1. dititanium nitride (Ti₂N) in P4₂/mnm, iodine trapped by the nitrogen vacancy, I coordination: 8 Ti + 3 N, off-lattice host Ti: r2SCAN net Bader charge of iodine -1.01 e, I Bader volume 23.5 Å³
2. TiAlN₂ in I4₁/amd, interstitial I (Iᵢ) diffusion, ground state I on a N site with the N kicked out, highest saddle point for 3D migration, I coordinated by 4 N, 2 Al and 2 Ti, host Al displaced from lattice sites: r2SCAN net Bader charge of iodine 0.08 e, I Bader volume 17.3 Å³
3. platinum (Pt) in Fm3̄m, Iᵢ, another low-energy configuration, I with 6 neighboring Pt, 1.97 Å from the closest Pt site of the perfect crystal: r2SCAN (remark: run without spin, though r2SCAN would give the crystal moments) net Bader charge of iodine 1.00 e, I Bader volume 13.9 Å³
4. Si(100)-(2×1):H,NH₂ with one of each on every dimer and all NH₂ along the same edge of the row, I atom (bonded to Si) of intact adsorbed SiH2I2, coverage 0.85 × 10¹⁴ cm⁻²: r2SCAN on r2SCAN+rVV10 geometries (remark: at best metastable, as a reacted form is lower) Bader effective charge of iodine in the ground state -0.55 e, Bader charge on core-ionised I, counting the hole's positive charge 0.10 e, adsorbate's uptake of Bader electrons in response to core ionisation (overstates the charge transfer) 0.17